## Al0.67Sc0.33N (wurtzite), Y content 16.7% of cation sites, (0001) thin film under 0% biaxial strain, one quasirandom Al24Sc16Y8N48 supercell, monodomain state
LDA results
remark: the same calculation in r2SCAN+rVV10 missed its lab check
effective thin-film piezoelectric coefficient d33,f (substrate-clamped, along the surface normal): 22.37 pm/V

## otherwise H-covered 4H-SiC(0001), reaction SiHCl3(g) → SiHCl2* + Cl* (dissociative adsorption) at two neighbouring top atoms (bare Si and bare Si), 0.98 nm² cell
r2SCAN+rVV10 results
remark: its electronic state is in doubt
zero-point correction to ΔE_rxn, from the separated reactants to the product: 0.04 eV

## atomic I adsorbed on N-terminated ε-TaN(10-11)
detailed balance with unit sticking on rev-vdW-DF2 results
remark: this method missed its lab check on binding energies
log10 k_des(200 °C) in s⁻¹: -26.1
log10 k_des(300 °C) in s⁻¹: -19.1
log10 k_des(400 °C) in s⁻¹: -14.2

## Si, tantalum at a substitutional site, q = -1, S = 2/2, without phonon–carrier scattering, n_def = 1×10²⁰ cm⁻³
r2SCAN + T-matrix and Boltzmann transport results
remark: this method missed its lab check on dopants that give free carriers; leaves out scattering by the defect's spin or reorientation
κL (300 K, defect mass perturbation only): 61.1 W/mK
κ_lat at 300 K with the defect modeled as a pure force-constant perturbation: 94.8 W/mK

## the aqueous cleavage of the Si-Ge bond of SiH2(GeH3)-GeH3 (a cluster model of SiGe) by OH⁻ with N(CH3)4⁺, 3 further explicit waters, etchant at 1 mol/L, its parts already together, associative path
PBE0-D3(BJ)/SMD//B3LYP-D4 results
remark: this method missed its lab check; no saddle was found, so a constrained structure stands in for it
G(TS2) − G(separated reactants) for the Si–Ge bond-breaking step at 25 °C: 36.5 kJ/mol

## β-Si3N4 (space group P6_3/m, hexagonal), substitutional magnesium on the silicon site, charge -2, Cs symmetry, atom: the defect's Mg, with 4 N as neighbours
r2SCAN results
highest single-atom vibrational wavenumber with all other atoms frozen: 493 cm^-1
middle principal Einstein frequency of the atom with the rest of the lattice held fixed: 454 cm^-1
lowest vibrational wavenumber from the single-atom partial Hessian (all other atoms frozen): 422 cm^-1

## GaAs (F-43m) with Sn on 3.7% of the Ga sites (8.1×10²⁰ cm⁻³), periodic array of neutral dopants, at the undoped r2SCAN lattice, no spin-orbit coupling
TASK on r2SCAN geometries results
remark: not checked against measurements
penetration of the Fermi level into the rigid conduction band of the undoped host filled with as many electrons: 0.693 eV
density of states at EF with the host bands unperturbed and EF shifted to give the same electron concentration: 3.7e+21 per eV per cm³

## initially bare TiN(111), ending in Ti, after replacing 1.1 N per nm² by 3 Cl each, reaction N(surface) + 3/2 Cl2(g) → 3 Cl(surface) + 1/2 N2(g), 0.93 nm² cell
RPBE//r2SCAN+rVV10 results
remark: not checked against measurements; its electronic state is in doubt
mean ΔE_rxn from zero up to this coverage: -7.11 eV